Calculations on PdO₂F₂ (P1̄, #2) (+2.4% (100) biaxial strain, out-of-plane dimension fixed) with rev-vdW-DF2 (remark: doubtful) yield a hole mass (harmonic mean over directions) of 3.315 m_e.
Calculations on BAlN₂ (Pca2₁, #29) with DFT (r2SCAN) yield a hole mass (harmonic mean over directions) of 0.636 m_e.
Calculations on C₅H₆N₂S₅ (P1̄, #2) with HSE06+D3 (remark: doubtful) yield a hole mass (harmonic mean over directions) of 4.962 m_e.
With HISS, we obtain for C₅FeO₅ (C2/c, #15) (biaxially strained by -1% in the (001) plane) (remark: doubtful) a hole mass (harmonic mean over directions) of 6.359 m_e.
Calculations on KInBa₂Br₆ (R3, #146) with DFT (r2SCAN) yield a hole mass (harmonic mean over directions) of 4.486 m_e.
Calculations on RbMgSb (P4/nmm, #129) with PBEsol+D3(BJ) yield a hole mass (harmonic mean over directions) of 0.455 m_e, a shear modulus (Hill average) of 13.17 GPa, a Young's modulus (Hill average) of 34.02 GPa, an elastic constant C11 of 58.90 GPa and an elastic constant C12 of 8.25 GPa.
With DFT (r2SCAN), we obtain for Sn2HgZnS4 (Cm) a hole mass (harmonic mean over directions) of 0.647 m_e.
Calculations on Mg₂Zn₃S₄Te (R3m, #160) with DFT (r2SCAN) yield a hole mass (harmonic mean over directions) of 0.422 m_e and a median energy of the optical transitions of 6.447 eV.
With DFT (LDA), we obtain for beta-Si₃N₄ (under uniaxial strain of -1.6% in the [0001] direction) a hole mass (harmonic mean over directions) of 1.009 m_e.
Calculations on NiTiO₃ (Pnma, #62) with DFT (r2SCAN) yield a hole mass (harmonic mean over directions) of 1.843 m_e and a largest spin moment on one atom of 1.654 μB. As measured, NiTiO3 (trigonal, R-3) has an ordered moment of 2.2 μB (for Ni, 4.2 K).
Calculations on Ca₂ScSbO₆ (Fm3̄m, #225) with DFT (r2SCAN) (remark: doubtful) yield a hole mass (harmonic mean over directions) of 1.172 m_e.
Calculations on LaCoH₆ (R3̄m, #166) with TM (remark: doubtful) yield a hole mass (harmonic mean over directions) of 4.970 m_e.